Computed values

## bilayer of GaSe-type GaInS2 (S-Ga-In-S from the bottom) on GaSe in AbbA AccA stacking, site order bottom to top, uppercase = anion, coherently strained layers
LDA results
remark: not checked against measurements
relative energy with respect to AbbA BaaB stacking: 59.06 meV per unit cell
vertical distance between the nearest atomic planes of adjacent layers: 3.767 Å
electrostatic potential step Δφ across the slab (vacuum above minus below): -345.7 mV

## antiparallel bilayer of GaSe-type InTe in AbbA AccA stacking, stacking notation starts at the bottom, capitals mark anions
LDA results
remark: not checked against measurements
relative energy with respect to AbbA BaaB stacking: 97.13 meV per unit cell
vertical distance between the nearest atomic planes of adjacent layers: 4.045 Å